Within DFT-PBEsol, AgCu7In (Imm2) is found to have a mean atomic volume of 13 Å³/atom.